Computed values

Q: What does LDA give for the (10-10) surface of Sc3CoAl3Sn2 (P-62m) (18.0 Å film)?
A: The WF is 4.1 eV.

Task: estimate the optB88-vdW result for the (11-20) surface of BaSrAg2Zn2 (P-3m1) (9.2 Å film).
Answer: WF 2.3 eV

Q: What does PBEsol give for a (1 1 0)-oriented surface of tetragonal Hf4Rh5Sc (P4/mmm) (4.6 Å thick film)?
A: The WF is 3.9 eV.

Task: estimate the r²SCAN result for an isolated sheet of monoclinic SSe3SnV (Pm) (thickness 1 layer).
Answer: WF 5.8 eV